DFT results

Formula; System; Method; Remark; Isotropic hyperfine parameter A_iso of ¹⁴N [MHz]; Dipolar hyperfine coupling T of ¹⁴N (A∥ = A_iso + 2T) [MHz]
wurtzite AlN; nickel substituting for aluminum, charge -2, spin 1/2, about Cs symmetry, nucleus: N with 3 Al at 1.82 Å and 1 Ni at 2.06 Å, 2.06 Å from the atom with the most spin; r2SCAN on HSE06 geometries; in a test radical the isotropic part was over 25% off the all-electron value; 6.31; 1.83